Compound	Case	Functional	Remark	Result
a-InGaO (In:Ga = 1:1)	In atom (with a share of the trapped electrons; neighbours O at 2.08, 2.14, 2.17 and 2.50 Å; nearest metal Ga at 2.55 Å; 2.19 Å from the defect) at an O vacancy (charge 0; the missing O was bonded to 1 In and 2 Ga; nearest metals Ga at 1.6 Å, In at 2.2 Å, Ga at 3.1 Å, Ga at 3.7 Å and In at 3.8 Å)	DFT (r2SCAN)	a learned potential made the glass	change in atomic-sphere s occupancy Δns (same atom, with the defect minus without) 0.16
aqueous cleavage of the Si-N bond of SiF3-NHSiH3 (a cluster model of silicon nitride) by acetic acid	3 further explicit waters, etchant at 1 mol/L, associative path	ωB97M-V/SMD//B3LYP-D4	this method missed its lab check; ωB97M-V's Si-N barriers are far below those from measured etch rates	gas-phase electronic component of the free-energy barrier at 25 °C 52.8 kJ mol⁻¹; continuum solvation term of the activation Gibbs energy ΔG‡ at 25 °C 5.4 kJ mol⁻¹; zero-point correction to the Gibbs free energy barrier at 25 °C -12.1 kJ mol⁻¹; thermal enthalpy term ΔH‡_therm of the Gibbs energy of activation at 25 °C -0.1 kJ mol⁻¹; activation entropy term −TΔS‡ at 25 °C -0.8 kJ mol⁻¹
gas-phase reaction Sn(SiMe3)Cl3 → SnCl3 + SiMe3	-	a collision-limit estimate on r2SCAN-D4//PBE0-D3(BJ)	not checked against measurements	log10 k∞ (s⁻¹), upper bound, 200 °C -11.7; log10 k∞ (s⁻¹), upper bound, 300 °C -6.3; log10 k∞ (s⁻¹), upper bound, 400 °C -2.6
an O vacancy near the interface of La-doped HfO2/SiO2 on Si(001)	0.2 Å into the amorphous HfO2 from interface 2, the first interface of SiO2 with HfO2, total charge 0, reaction: the O vacancy + H2 → 2 H on its cations	HISS + transition-state theory with a kT/h prefactor	one path at one site in one model; the bonds that change differ from those named; not checked against measurements	log10 of the ZPE-corrected forward rate constant in s⁻¹ at 125 °C 10.2; log10 of the ZPE-corrected forward rate constant in s⁻¹ at 400 °C 11.5; log10 of the reverse-reaction rate per second with zero-point vibrational energy correction, 125 °C 4.9; log10 of the reverse-reaction rate per second with zero-point vibrational energy correction, 400 °C 8.4